Computed values

formula; space group; system; measured; theory; remark; result
Ag₃Br₃Cl₂; Cm; -; -; HSE06; -; electronic DOS in a window of about ±0.4 eV centered on the Fermi energy 0.251 states/eV per atom
MnCaAsH (100); P4/nmm; 3.8 Å thick film; -; HSE06; -; net spin moment 0.97 μ_B/atom
epsilon-FeSi-type NiSi; -; -; -; LAK; -; electronic DOS in a window of about ±0.4 eV centered on the Fermi energy 0.319 states/eV per atom
GaZn₂AgSe₄; Pm; Sn substitutional on Ga, substitution level 1/4; -; r2SCAN+D3(BJ)-ATM; -; "calculated width of the largest electronic gap close to E_F 0.595 eV; calculated HOMO-LUMO energy gap ΔE_HL 0.000 eV"
ZnCu₂AuY₄; R3̄m; -; -; PET-OMAD-S (machine-learned potential); -; E_f -0.42 eV atom⁻¹
Zn₃LaSi (100); I4mm; 6.2 Å thick film; -; r2SCAN; -; WF 3.57 eV
SnHgS2; P-3m1; (11-20) surface, 9.1 Å film; -; LDA; -; electron affinity 4.98 eV
Pt₄MoW; P4/mmm; -; -; rev-vdW-DF2; doubtful: it includes the strain energy of another functional's geometry; E_f -0.34 eV atom⁻¹
IrSn4; Ccce; (010) surface, 5.7 Å film; -; vdW-DF-cx; -; WF 4.09 eV
Ba₄LiB₃N₆; Im3̄m; -; -; HSE06; -; E_f -1.07 eV atom⁻¹
GeSiC; Cm; -; -; r2SCAN; -; "lattice constant a 11.36 Å; b 3.365 Å; lattice parameter c 4.927 Å"
tetragonal YOCl (100); P4/nmm; 5.8 Å thick film; -; optB88-vdW; -; VBM depth below vacuum 6.07 eV
InAg₂Au₃ (100); Pmmn; 4.8 Å thick film; -; r2SCAN+SOC; doubtful; electronic DOS in a window of about ±0.2 eV centered on the Fermi energy 0.430 states/eV per atom
rutile SnO₂; P4₂/mnm; Pd substitutional on Sn, x_Pd = 25%; undoped SnO2 (rutile, P42/mnm): band gap = 3.7 eV; MGGAC; -; "calculated width of the largest electronic gap close to E_F 0.900 eV; calculated HOMO-LUMO energy gap ΔE_HL 0.900 eV"
IrTa; -; slab model of the (101) surface, thickness ≈ 11 Å, indexed as {210} in the underlying cubic cell, Co substituted for the outermost Ir; -; r2SCAN; -; WF 4.59 eV
Ga₂In₅P₃Sb₄; Cm; Hg substitutional on In (site 3 of 5), substitution level 1/15; -; SOGGA; -; substitution energy E_sub 0.37 eV
Ga₃PAs₂; C222₁; neutral As on the Ga site (next to 2 As and 2 P), 24-atom host supercell, chemical potentials taken from the elemental phases; -; LDA; doubtful: it includes the strain energy of another functional's geometry; E_form 2.18 eV
Ru₂SrBaTe₂O₁₂; C2; -; -; mBEEF; -; largest atomic spin magnetic moment 1.516 μ_B
hexagonal TiZnO₃; -; Ir substitutional on Ti, x_Ir = 25%; -; PBEsol; -; "total magnetization of the cell 1 μ_B; largest atomic spin magnetic moment 0.474 μ_B"
PtLa₂Ba (112̄0); R3̄m; 6.3 Å thick film; -; PBEsol; -; electronic DOS in a window of about ±0.2 eV centered on the Fermi energy 1.849 states/eV per atom
GaIn₆YN₈; P4̄2m; neutral Y on the In site (site 2 of 3), calculated in a cell of 32 atoms; -; PBEsol; -; "calculated width of the largest electronic gap close to E_F 0.385 eV; calculated HOMO-LUMO energy gap ΔE_HL 0.385 eV"
HgCd₄SeTe₄; Cm; -; -; PET-MAD-S 1.6 (machine-learned potential); -; "shear modulus (VRH average) 11.74 GPa; Young's modulus E in the Hill approximation 32.04 GPa; Poisson's ratio (Voigt–Reuss–Hill average) 0.365; polycrystalline longitudinal elastic wave velocity v_l 3.018 km/s; shear sound speed (polycrystalline) 1.392 km/s; Debye temperature from elastic constants 144.1 K"
MnW₂Ti; -; slab model of the (110) surface, around 9 angstroms thick, outermost titanium swapped out for niobium; -; PBEsol; -; calculated bandgap 0.00 eV
FeAl; Pm-3m; W substituting for Al, 1 in 16; -; SevenNet-l3i5 (machine-learned potential); -; substitution energy E_sub 0.83 eV
Al₂Ga₆P₃As₅; Pm; neutral As on the Al site (site 2 of 2), calculated in a cell of 32 atoms; -; r2SCAN; -; calculated HOMO-LUMO energy gap ΔE_HL 0.155 eV
AlGa₃P₂Sb₂; Amm2; neutral P vacancy (next to 2 Al and 2 Ga), calculated in a cell of 32 atoms; -; HSE06; -; "calculated width of the largest electronic gap close to E_F 0.207 eV; calculated HOMO-LUMO energy gap ΔE_HL 0.000 eV"
TiNb2; I4/mmm; neutral Ti vacancy, 27-atom cell; -; r2SCAN; -; max. displacement of host atoms 0.219 Å
Li₆AsSb; P6̄m2; -; -; PBEsol; -; compression modulus 33 GPa
Mn₇As₄; P6̄m2; -; -; PET-OMat-S (machine-learned potential); -; E_f -0.18 eV atom⁻¹
ZnY₈As₃Te₄; R3̄m; -; -; r2SCAN; -; "lattice constant a 8.435 Å; lattice parameter c 21.13 Å"
CuAgSb (001); P4/nmm; 12.6 Å thick film; -; r2SCAN+SOC; -; WF 4.55 eV
Ti5RhPd4; P4/mmm; -; -; r2SCAN; -; cell volume per atom 15.2 Å^3/atom